Calculated properties

When the reaction O-H* + PH2(tBu) → O-PH2* + isobutane (PH2(tBu) = (tert-butyl)phosphine) on OH-terminated amorphous SiO2 (4.1 OH nm⁻²) (1.45 nm² supercell) is calculated with rev-vdW-DF2//r2SCAN+rVV10 (remark: not checked against measurements; one patch of a glass that a learned potential made; the slab has a lower form), the energy of the separated products relative to the separated reactants is -0.38 eV. We ran LAK ΔSCF on r2SCAN geometries on a Ga atom (with a share of the trapped electrons; neighbours O at 1.89, 1.90 and 1.91 Å; nearest metal Ga at 2.37 Å; 2.28 Å from the defect) at interstitial H (charge -1; as a hydroxyl; nearest metals Ga at 2.3 Å, Ga at 2.6 Å, In at 2.9 Å, Ga at 2.9 Å and Zn at 3.0 Å) in amorphous InGaZnO4 (cooled at 270 K/ps) (remark: not checked against measurements; a learned potential made the glass; metals trap two of the electrons, and in HSE06 such forms are almost never as stable as charge +1; includes a lasting rearrangement of the glass; without the cell's charged background, about 0.2 eV higher per unit of positive charge) and found that its ΔBE(Ga 2p) relative to the Ga mean in the defect-free film is 0.02 eV.